1. Ru(0001) under a methylated silica monolayer that faces it with 2 metal-bound oxygens and 2 hydroxyl groups per Si8O12 cell, a model of a low-k dielectric: RPA (remark: not checked against measurements; an idealized interface; sensitive to the k-points) energy gained as the hydroxylated monolayer bonds to the metal and releases H2 (positive if favorable) 0.338 J/m²
2. Cu(111) under a methylated silica monolayer that faces it with 4 metal-bound oxygens per Si8O12 cell, a model of a low-k dielectric: r²SCAN (remark: not checked against measurements; an idealized interface) energy gained as the hydroxylated monolayer bonds to the metal and releases H2 (positive if favorable) 0.139 J/m²